{"compound": "F3 O3 Rb3 W1", "space_group": "R3", "system": "hydrogen substituting for oxygen, on 1 of 9 sublattice sites", "method": "PBE0", "remark": "doubtful: differences from other cells or methods may come from unequal k-meshes, smearings or other settings", "largest spin moment on one atom [μB]": 0.409}